We ran r2SCAN meta-GGA on tetragonal Rh2TiGa (I4/mmm) and found that its gallium 4p occupation number per atom is 2.4 and its centre of gravity of the occupied Ga 4p states with respect to the Fermi energy is -3.92 eV.